First-principles data

amorphous SiO2 with 4.1 OH per nm², Co atom (in a molecule with no bond to the surface; bonded to 5 C and Co; one of 2 alike) of intact adsorbed dicobalt hexacarbonyl tert-butylacetylene, coverage 0.69 per nm²; r2SCAN+rVV10 (remark: one small patch, and a learned potential made the glass; the surface is metastable, as it has a lower form); shortest Co–C bond length 1.75 angstrom; largest bonded Co–C distance 1.95 angstrom; internuclear distance of the cobalt-cobalt bond 2.45 angstrom; vertical offset Δz from the highest non-H atom of the pre-adsorption surface 0.3 angstrom
Rh(111) (clean surface), Co atom (in C10H10Co2O4; bonded to 4 C and H, and to 2 Rh of the surface) of reacted dicobalt hexacarbonyl tert-butylacetylene (split into C10H10Co2O4 (on Rh) and 2 × CO (on Rh)), adsorbate coverage of 1.01 per nm²; r2SCAN+rVV10 (remark: other products may be lower); shortest Co–C bond length 1.73 angstrom; largest bonded Co–C distance 2.09 angstrom; d_Co-H 1.76 angstrom; closest Co–Rh contact distance to the surface 2.56 angstrom; d_max(Co–Rh_surf) 2.61 angstrom; vertical offset Δz from the highest non-H atom of the pre-adsorption surface 2.2 angstrom
adsorbate-free (111) surface of CoSi2 with Si/Co/Si as its top three atomic layers, Co atom (bonded to 3 C and N, and to Si of the surface) of intact adsorbed Co(CO)3(NO), adsorbate coverage of 0.91 per nm²; r2SCAN+rVV10 (remark: at best metastable, as a reacted form is lower); shortest Co–C bond length 1.75 angstrom; largest bonded Co–C distance 1.80 angstrom; d_Co-N 1.92 angstrom; Co(adsorbate)-Si(surface) bond distance 2.35 angstrom; vertical offset Δz from the highest non-H atom of the pre-adsorption surface 1.9 angstrom
Mo(110) (clean surface), Co atom (bonded to 7 C, and to 3 Mo of the surface) of intact adsorbed CoCp(CO)2, adsorbate coverage of 0.89 per nm²; r2SCAN+rVV10; shortest Co–C bond length 1.91 angstrom; largest bonded Co–C distance 2.09 angstrom; closest Co–Mo contact distance to the surface 2.59 angstrom; d_max(Co–Mo_surf) 2.78 angstrom; vertical offset Δz from the highest non-H atom of the pre-adsorption surface 2.1 angstrom
Ir(111) (clean surface), Co atom (in C6H5CoO; bonded to 6 C, and to 3 Ir of the surface) of the adsorbed product of the step CoCp(CO)2 → Co(C5H5)(CO)* + CO*, adsorbate coverage of 0.98 per nm²; r2SCAN+rVV10 (remark: the product may have lower forms); shortest Co–C bond length 1.92 angstrom; largest bonded Co–C distance 2.10 angstrom; closest Co–Ir contact distance to the surface 2.46 angstrom; d_max(Co–Ir_surf) 2.68 angstrom; vertical offset Δz from the highest non-H atom of the pre-adsorption surface 2.1 angstrom